Simulation summary

We ran DFT-HSE06 on a (100) film of SiO2 (about 8 Å thick, with S for the outermost O) and found that its E$_{vac}$ − E$_{VBM}$ is 7.5 eV. When the (11-20) surface of InGaPAs (P3m1) (4.1 Å film) is calculated with PBE+D3, the E$_{vac}$ − E$_{VBM}$ is 5.5 eV.